{"formula": "reaction Ru(EtCp)2(g) + 19 H2(g) → Ru(s) + 14 CH4(g)", "xc": "ωB97M(2) with measured sublimation enthalpies", "remark": "the same calculation in ωB97M-V missed its lab check", "enthalpy of reaction at 298 K [eV]": -12.08}
{"formula": "Mo(110) with one threefold-site O atom per two top-layer Mo atoms (2×1 periodicity)", "case": "O atom (bonded to H, and to 3 Mo of the surface) of intact adsorbed OH, θ = 0.89 nm⁻²", "xc": "r2SCAN on r2SCAN+rVV10 geometries", "Bader charge on O in the ground state [e]": -1.26, "Bader atomic charge q(O) in the core-hole final state, hole charge counted [e]": -0.85, "increase in the adsorbate's Bader electron population with the core hole (an overestimate of the charge transfer)": 0.46}
{"formula": "the gas-phase reaction Al(CH2CHCH2)(CH3)2 → Al(CH2CHCH2)(CH3) + CH3", "xc": "a collision-limit estimate on r2SCAN-D4//PBE0-D3(BJ) with Lindemann falloff", "remark": "not checked against measurements", "log10(k_max / s⁻¹) at 300 °C in 100 Pa N2, with k_max an upper bound on the rate constant": -9.5}
{"formula": "TiAl3", "sg": "I4/mmm", "case": "C trapped at a vacancy of Ti, C next to 4 Al and 1 Ti", "xc": "r²SCAN", "lowest of the three local vibrational mode energies of C (host atoms fixed) [meV]": 56, "second-lowest of the three local vibrational mode energies of C (host atoms fixed) [meV]": 62, "energy of the highest of the three local vibrational modes of C in a frozen host lattice [meV]": 87}
{"formula": "the gas-phase dissociation MnCl(CO)⁻ → Mn(CO) + Cl⁻", "xc": "ωB97M-V//ωB97X-D3(BJ)", "remark": "not checked against measurements; spin-contaminated; the ion may have a lower form; a ligand is only loosely held, with no true bond", "ΔE of dissociation at 0 K [eV]": 1.43}
{"formula": "Al3 Zr1", "sg": "No. 139", "case": "Ni dopant on an Al site, Al 4e site, D0_23 structure", "xc": "RPBE + defect scattering theory", "remark": "not checked against measurements", "orientationally averaged specific residual resistivity (dilute limit) [μΩ cm per at.%]": 15.3}
{"formula": "zinc-blende BP", "sg": "No. 216", "case": "Be dopant on a B site, N_defect = 1e20 cm^-3, charge state -1, free-carrier scattering omitted", "xc": "PBEsol (partly with r2SCAN force constants) + T-matrix and Boltzmann transport", "remark": "the same calculation in r2SCAN missed its lab check on dopants that give free carriers", "phonon thermal conductivity at 300 K with mean free paths limited to 20 nm by boundary scattering [W/mK]": 30.0, "phonon thermal conductivity at 300 K with mean free paths limited to 100 nm by boundary scattering [W/mK]": 80.3, "phonon thermal conductivity at 300 K with mean free paths limited to 1000 nm by boundary scattering [W/mK]": 188}
{"formula": "Ge dangling bond (backed by two Si and one Ge) with added H near the interface of SiO2 on relaxed Si0.25Ge0.75(001)", "case": "0.9 angstroms inside the Si0.25Ge0.75 from interface 1", "xc": "HSE06", "remark": "one site in one model; a lower structure may be missing; this method missed its lab check", "passivation reaction energy relative to H2 molecules, with the Fermi level at Si0.25Ge0.75 midgap (negative if exothermic) [eV]": -0.79}